Computed values

| formula | space group | case | method | remark | surface energy σ [J/m^2] |
|---|---|---|---|---|---|
| GaAl3P4 | Cm, no. 8 | (010) slab, 9.6 Å film | PBE+D3(BJ) | doubtful: it includes the strain energy of another functional's geometry | 1.07 |
| MoOS | F-43m, no. 216 | (110) slab, 9.8 Å film | SevenNet-0 (machine-learned potential) | - | -0.37 |
| CrB4 | Immm, no. 71 | (110) slab, 7.3 Å film | DFT (PBE) | doubtful: it includes the strain energy of another functional's geometry | 2.37 |
| MgCdSSe | P3m1 | (11-20) surface, 4.2 Å film | r2SCAN meta-GGA | - | 0.41 |